According to r²SCAN+rVV10, an indium atom occupying a magnesium lattice site in Mg$_2$SiO$_4$ (space group Fd-3m) (1 in 16) has a total spin moment m$_s$ of the cell of 0.989 Bohr magnetons and a maximum site-projected spin moment of 0.220 Bohr magnetons.